{"compound": "α-cristobalite SiO2(101) with 4.9 Q³ silanols/nm²", "system": "O atom (bonded to C and Al) of intact adsorbed Al(OiPr)3, surface coverage 0.61 nm⁻²", "method": "r2SCAN on r2SCAN+rVV10 geometries", "ground-state partial charge on O from Bader analysis [e]": -1.41, "net Bader charge of the core-ionized oxygen atom, core-hole charge included [e]": -0.78, "Bader electrons gained by the adsorbate upon core-hole creation (overestimates the charge transfer)": 0.07}